Computed values

TiAl (P4/mmm), B trapped at a vacancy of Ti, B next to 4 Ti and 8 Al by r2SCAN (remark: run without spin, though r2SCAN would give the crystal moments) -> d_min(B-Ti) 2.52 angstrom, d_min(B-Al) 2.80 angstrom, off-center displacement of B from the vacancy at the nearest ideal Ti site 0.07 angstrom